Computed values

Crystal	Symmetry	Theory	Electric field gradient (EFG) V_zz at lanthanum nuclei [×10²¹ V/m²]	Asymmetry parameter of the electric field gradient at La	abs(C_Q) for La [MHz]	Highest La NQR frequency [MHz]
In₃Ni₄La₂	Cmce	r2SCAN meta-GGA	-8.62	0.54	42.9	8.93